Computed values

Crystal & System & Theory & Remark & out-of-plane IR intensity per cell [km/mol] \\
\hline
hydroxylated (-111) facet of monoclinic HfO$_2$ holding 2.3 H$_2$O molecules per nm² alongside 2.3 terminal and 2.3 bridging OH groups per nm² & band of the free O-H stretch of hydrogen-bonded OH2 bonded to Hf (3 modes per cell), 1.3 nm² cell & rev-vdW-DF2 & not checked against measurements & 0.2 \\
low-cristobalite SiO$_2$(101) (single-silanol coverage: 4.9 nm⁻²) & band of the Si-O stretch of OH bonded to Si (mixed with the motion of the slab's own bonds; the higher in wavenumber of 2 such; one mode per cell) at the reacting site after the step O-SiH2I* + H2O → O-SiH2(OH)* + HI (earlier: SiH2I2 binds at O-H and loses I as HI), 1.6 nm² cell & rev-vdW-DF2 & not checked against measurements; the product may have lower forms & 110 \\
Si(110) slab with H atoms on the remaining surface sites & band of the Si-H stretch of SiH bonded to Ge and two Si (one mode per cell) at the reacting site before the step GeH3* → GeH* + H2(g) (at two bonded surface atoms (Ge-GeH3 and Ge-H)), 1.3 nm² cell & PBEsol & not checked against measurements & 7.2 \\
hydroxylated α-Al2O3(0001), with 15.3 bridging OH per nm² & band of the symmetric Si-C stretch of CH3 bonded to Si (mixed with the skeletal bend at Al bonded to six O; one mode per cell) at the reacting site after the step O-H* + SiMe3Cl → O-SiMe3* + HCl, 1.4 nm² cell & HSE06-D3(BJ) & not checked against measurements; the product may have lower forms; less sure, as it couples to atoms that were held & 29 \\
AlN(10-10), with one F on each top Al and one H on each top N & band of the N-H stretch of weakly hydrogen-bonded NH bonded to three Al (6 modes per cell), 0.9 nm² cell & r2SCAN+rVV10 & not checked against measurements & 130 \\
clean Si0.75Ge0.25(001)-2×1 & band of the scissor of SiH2 bonded to two Si (mixed with the scissor of SiH2 bonded to Si; one mode per cell) at the reacting site after the step Si2H6(g) → Si2H5* + H* (at the two atoms of one dimer (bare Si and bare Si)), 2.4 nm² cell & rev-vdW-DF2 & not checked against measurements; the product may have lower forms & 42 \\
GaN(0001), with OH on three in four of the top Ga atoms and H2O on the rest & band of the scissor of OH2 bonded to Ga (the lower in wavenumber of 2 such; 2 modes per cell), 1.0 nm² cell & rev-vdW-DF2 & not checked against measurements; the slab has an unscreened polarization field & 15 \\
β-Si3N4(0001) with 6.0 OH and 6.0 NH per nm² & band of the bend of OH bonded to Si (mixed with the bend of NH bonded to two Si; motion of the slab's own bonds; 9 modes per cell), 1.5 nm² cell & PBEsol & not checked against measurements & 220 \\